Simulation summary

compound & case & theory & remark & result \\
\hline
CH3OH* dissociation into CH3* and OH* on Mo(110) with 2.7 preadsorbed CH2CHCH2 per nm² & slab area 1.12 × 10⁻¹⁴ cm² per cell & optB88-vdW//rev-vdW-DF2 & the same calculation in rev-vdW-DF2 missed its lab check on clean surfaces' barriers; only an estimate, as no saddle converged & energy barrier for the surface reaction from the adsorbed initial state 0.82 eV; reverse activation barrier from the separately adsorbed products 2.53 eV; ΔEa,app (covered − clean), with gas-phase reference states -0.02 eV \\
Ir(acac)3* → Ir(acac)2* + acac* on B-precovered Ir(211) (2.2 B/nm²) & 1.82 nm² cell, acac: acetylacetonate & optB88-vdW//rev-vdW-DF2 & the same calculation in rev-vdW-DF2 missed its lab check on clean surfaces' barriers; DFT didn't follow the whole path & energy barrier for the surface reaction from the adsorbed initial state 0.73 eV; transition-state energy referenced to the vapor-phase reactant -2.35 eV \\
the reaction Rh(Me-amd)(CO)2* → Rh(CH3NC(CH3)NCH2)(CO)2* + H* on Rh(111) precovered with 6.4 CH3 per nm² & 1.57 nm² cell, Me-amd: N,N'-dimethylacetamidinate & optB88-vdW//rev-vdW-DF2 & the same calculation in rev-vdW-DF2 missed its lab check on clean surfaces' barriers & energy barrier for the surface reaction from the adsorbed initial state 0.95 eV; ΔEa,app (covered − clean), with gas-phase reference states 1.09 eV \\
N2(ads) → 2 N(ads) on Ru(10-15) covered with 8.9 NH nm⁻² & slab area 1.35 × 10⁻¹⁴ cm² per cell & rev-vdW-DF2 & this method missed its lab check on clean surfaces' barriers; the barrier may be too high, as the path starts above the reactants' lowest state & energy barrier for the surface reaction from the adsorbed initial state 0.97 eV; transition-state energy referenced to the vapor-phase reactant 0.78 eV; ΔEa,app (covered − clean), with gas-phase reference states 1.26 eV \\
the reaction Ni(CH2CHCH2)2* → Ni(CH2CHCH2)* + CH2CHCH2* on Al/Ni-terminated NiAl(110) precovered with 12.8 Al per nm² & 0.94 nm² cell & optB88-vdW//rev-vdW-DF2 & the same calculation in rev-vdW-DF2 missed its lab check on clean surfaces' barriers; the surface itself rearranges; the top lies below the separated reactants or products & energy barrier for the surface reaction from the adsorbed initial state -0.02 eV; transition-state energy referenced to the vapor-phase reactant -2.12 eV \\
the reaction Ru(CH3C(O)CHC(CH2)O)(acac)2* → Ru(acac)2* + CH3C(O)CHC(CH2)O* on Al/Ru-terminated RuAl(110) & acac: acetylacetonate & rev-vdW-DF2 & this method missed its lab check; a much lower path may exist; the saddle is mainly another motion than the bond's breaking & energy barrier for the surface reaction from the adsorbed initial state 1.14 eV \\